Simulation summary

vdW-DF2 gives KBeP in P-6m2 a θD from the mean sound velocity of 481.4 K.